Computed values

Within RPBE//rev-vdW-DF2, the net deposition reaction MoI$_4$ (g) + 4⁄3 BH$_3$ (g) -> Mo (s) + 4⁄3 BI$_3$ (g) + 2 H$_2$ (g) (remark: this method missed its lab check, putting depositions too far uphill) is found to have a ΔE$_{el}$ for the reaction of -0.82 eV, a reaction Gibbs energy at 200 °C with all gaseous species at partial pressures of 1 bar of -1.29 eV, a reaction Gibbs energy at 300 °C with all gaseous species at partial pressures of 1 bar of -1.36 eV and a reaction Gibbs energy at 400 °C with all gaseous species at partial pressures of 1 bar of -1.43 eV.

Within transition-state theory on HSE06-D3(BJ)//r2SCAN+rVV10 with a ωB97M-V cluster correction, the etch step (*Si)GeH2F + H2O(g) → *SiH + GeH2F(OH)(g) (H2O breaking the last Ge-Si back bond) on slab of Si(111) whose top-layer atoms are each capped with one H (periodic slab with a lateral area of 1.15 nm²) (remark: r2SCAN+rVV10 missed its lab check on barriers) is found to have a log10 of the forward rate per vacant site (s⁻¹) from the gas at a reactant partial pressure of 1 Torr and 25 °C of -23.7, a log10 of the forward rate per vacant site (s⁻¹) from the gas at a reactant partial pressure of 1 Torr and 250 °C of -12.6, a log10 of the forward rate per vacant site (s⁻¹) from the gas at a reactant partial pressure of 1 Torr and 600 °C of -6.5, a log10 k (k in s⁻¹, reaction from the adsorbed state, 25 °C) of -17.9 and a log10 k (k in s⁻¹, reaction from the adsorbed state, 250 °C) of -5.4.

Within rev-vdW-DF2, splitting of chemisorbed MoO(OH) into adsorbed MoO$_2$ and a hydrogen adatom on Si-terminated MoSi$_2$(112) with the tetragonal structure (remark: this method missed its lab check) is found to have an intrinsic activation energy of the surface step, from the adsorbed reactant of 0.89 eV.

adsorbed CHOH on W(110) was studied in r2SCAN+rVV10//rev-vdW-DF2 (remark: the same calculation in rev-vdW-DF2 missed its lab check; some starts fell apart, so it may be short-lived), where its formation energy referenced to gas-phase CH$_4$, H$_2$O and H$_2$ equals 0.79 eV.

Within HSE06 on r2SCAN geometries, a Zn atom (bonded to 5 O; to 4 O without the defect; 2.33 Å from the defect) at interstitial H (charge -1; as a hydroxyl; nearest metals Zn at 2.3 Å, Zn at 2.3 Å, Zn at 2.5 Å, In at 2.6 Å and Ga at 2.7 Å) in amorphous multicomponent oxide with In, Ga and Zn cations in a mole ratio of 5:1:6 (remark: such values missed their lab check; a learned potential made the glass; it may ionize in a larger cell; metals trap two of the electrons, and in HSE06 such forms are almost never as stable as charge +1; includes a lasting rearrangement of the glass) is found to have a zinc-67 quadrupolar coupling C_Q of 16.4 MHz.

Within optB88-vdW//rev-vdW-DF2, CH$_3$CH(CH$_3$)OH on the Si-terminated (111) surface of C54-phase TiSi$_2$ (remark: the same calculation in rev-vdW-DF2 missed its lab check on binding energies) is found to have a Gibbs adsorption energy within the harmonic approximation at 200 °C and 10 Pa of 0.59 eV, a Gibbs adsorption energy within the harmonic approximation at 300 °C and 10 Pa of 0.83 eV and a Gibbs adsorption energy within the harmonic approximation at 400 °C and 10 Pa of 1.07 eV.

Within DFT (r2SCAN), Cl-doped amorphous In-Zn-O (one Cl_O, In:Zn = 1:5) (O site whose first shell was Zn at 1.94, 1.94, 2.03 and 2.14 Å, electron chemical potential at the CBM, atomic chemical potentials set by ½Cl$_2$ and ½O$_2$) (remark: a learned potential made the glass; not checked against measurements; one site in one model; in a larger cell the conduction band may take its electrons; includes a lasting rearrangement of the glass) is found to have a formation energy at charge -1 of 3.58 eV.

Within DFT (PBEsol), P21/c ZrO$_2$ with 6.25% of the cations replaced by Y and 6.25% by Ta (relaxed lattice parameters and positions (zero stress), one Zr$_{28}$Y$_2$Ta$_2$O$_{64}$ SQS, no configurational averaging) is found to have a direction-averaged clamped-strain static permittivity of 21.0, a lowest eigenvalue of the clamped static dielectric tensor of 17.0, a median principal value of the static relative permittivity tensor, constant strain of 22.0 and a largest eigenvalue of the static dielectric tensor at fixed strain of 23.9.

the gas-phase dissociation C6H5F → C6H4F (SMILES Fc1[c]cccc1) + H (parent molecule: fluorobenzene) was studied in CCSD(T)//ωB97X-D3(BJ) (remark: not checked against measurements), where its bond dissociation energy D_0 equals 4.91 eV.

Within rev-vdW-DF2//r2SCAN+rVV10, the reaction AsH3(g) → AsH2* + H* (dissociative adsorption) at the two atoms of one dimer (bare Ge and bare Ge) on clean strained Ge(001)-(2×1), ε$_∥$ = +1.5% (2.64 nm² slab cell) (remark: not checked against measurements) is found to have an E$_{ads}$ before reaction (negative = bound) of -0.62 eV and a reaction energy from separated reactants to product of -1.40 eV.

Within optB88-vdW//r2SCAN+rVV10, the reaction O-H* + HfCl4 → O-HfCl3* + HCl on model Ru native oxide: disordered RuO$_2$ overlayer on Ru(0001), 3.8 OH per nm² (lateral cell area: 1.57 nm²) (remark: r2SCAN+rVV10 missed its lab check on barriers; a structure isn't fully relaxed; its electronic state is in doubt; one patch of a glass that a learned potential made) is found to have a TS energy relative to separated reactants of -0.90 eV.

A S$_\text{Si}$ center in FeSi-type RuSi (P2$_1$3) (under the most favourable growth conditions for the dopant, Δμ_S = -1.05 eV and Δμ_Si = -1.32 eV relative to the elemental phases) was studied in r2SCAN with HSE06 band edges (remark: an unsure finite-size correction; not checked against measurements), where its E$_f$(q = +2, E$_F$ = E$_{VBM}$) equals 0.96 eV and its midgap formation energy equals 1.70 eV.